(11-20)-oriented Al2AsBi surface (P3m1, No. 156), film 8.5 angstroms in thickness | PBE | conduction band minimum below the vacuum level: 3.71 eV
2H-WSSe (P63mc), sheet, 2 layers | PBE+D3(BJ) (remark: doubtful) | conduction band minimum below the vacuum level: 4.62 eV
(010)-oriented CsRbSiBrI5 surface (Imm2, No. 44), film 7.9 angstroms in thickness | HSE06@PBE | conduction band minimum below the vacuum level: 4.74 eV
In2SeS (Cm), sheet, 1 layer | optB88-vdW | conduction band minimum below the vacuum level: 4.57 eV
(110)-oriented 3C-silicon carbide surface (F-43m, No. 216), H-terminated 15.5 Å slab | r2SCAN | conduction band minimum below the vacuum level: 3.20 eV
scandium aluminum arsenide ScAlAs2 (R-3m, No. 166), (11-20) surface, film 3.8 angstroms in thickness | PBE | conduction band minimum below the vacuum level: 3.92 eV
3R-molybdenum diselenide (R3m, No. 160), 2D form, 4L | optB88-vdW (remark: doubtful) | conduction band minimum below the vacuum level: 4.17 eV
low cristobalite (silicon dioxide), (001) surface, film 8.8 angstroms in thickness | HSE06 | conduction band minimum below the vacuum level: 3.92 eV [experiment: SiO2 (phase not stated): electron affinity 0.9 eV]
(100)-oriented ordered Si0.5Ge0.5O2 surface (P-42_1m, No. 113), film 8.7 angstroms in thickness | PBE | conduction band minimum below the vacuum level: 5.58 eV
yttrium bismuth telluride YBiTe3 (R3m, No. 160), 2D form, 2L | PBE+D3(BJ) (remark: doubtful) | conduction band minimum below the vacuum level: 5.80 eV
WMoTe4 (Pmma), sheet, 3 layers | rev-vdW-DF2 | conduction band minimum below the vacuum level: 4.06 eV
ordered W0.5Mo0.5SSe (Pm, No. 6), 2D form, 1L | PBE+D3(BJ) | conduction band minimum below the vacuum level: 3.80 eV
Hf2ZrS3Se3, neutral sulfur on the selenium site (next to 1 Hf and 2 Zr) in a sheet, 27-atom supercell | r2SCAN | conduction band minimum below the vacuum level: 5.10 eV
hafnium tin oxide HfSnO4 (Cmmm, No. 65), (100) surface, film 13.4 angstroms in thickness | PBE | conduction band minimum below the vacuum level: 5.98 eV
(11-20)-oriented ordered GaP0.5As0.5 surface (P3m1, No. 156), film 4.0 angstroms in thickness | PBE | conduction band minimum below the vacuum level: 3.73 eV
Ta2O5 (Cmmm), (010) surface, 6.5 Å film | HSE06@PBE | conduction band minimum below the vacuum level: 3.04 eV [experiment: Ta2O5 (phase not stated): electron affinity 3.3 eV]